First-principles data

DFT-LDA gives HfW in P4/nmm a volume of 17.7 Å^3/atom.

DFT (PBEsol) gives AgSnBi in F4̄3m a bulk modulus K of 65 GPa.

HSE06 hybrid DFT predicts that rock-salt NaF has a theoretical minimum direct energy gap of 8.634 eV. In the lab, NaF (Fm-3m) shows a band gap of 11.5 eV (approximate value).

DFT-LDA predicts that LaFBr₂ in P6₃/mmc has a heat of formation of -3.07 eV/atom.

r2SCAN+SOC predicts that TaRhZn2 in P4mm has a mean density of states in a window of roughly ±0.2 eV centred on EF of 0.305 states/eV per atom and a mean magnitude of the group velocity on the Fermi surface of 3.036 10⁵ m/s.

optB88-vdW predicts that Hf₂SSe₂Te in P3m1 has a volume of 25.9 Å^3/atom.

TM predicts that Co₂Si₂Ge in P3̄m1 (fixed Co₂Ga₂Ge cell) has a mean density of states in a window of roughly ±0.2 eV centred on EF of 0.389 states/eV per atom.

HSE06 hybrid DFT gives Bi₃O₄Br in P4/mmm (remark: doubtful) a hole conductivity effective mass (directional harmonic mean) of 2.203 mₑ.

HSE06 hybrid DFT predicts that Ba₃SrTa₂O₉ in P3̄m1 has a frequency of the lowest Γ-point optical mode (negative values denote imaginary frequencies) of -93.45 1/cm.

HSE06 hybrid DFT gives In₂Al₄P₃As₃ in P3m1 ((0001) in-plane biaxial strain of -1%) a relative change in the (0001) interplanar spacing of 0.534 %.

DFT (PBEsol) gives SrLaSi₄ in I4̄m2 a mean density of states in a window of roughly ±0.2 eV centred on EF of 0.372 states/eV per atom, a Drude plasma energy ħω_p averaged over directions of 4.107 eV, a ħω_p,ab of 4.518 eV, a ħω_p,c of 3.126 eV, a ⟨ρλ⟩ (orientational average) of 18.32 10⁻¹⁶ Ω m² and a ρλ perpendicular to the c-axis of 16.27 10⁻¹⁶ Ω m².

DFT (PBEsol) gives CdNbNi2 in P4/mmm (remark: without LO-TO splitting) a top zone-centre optical mode of 250 1/cm.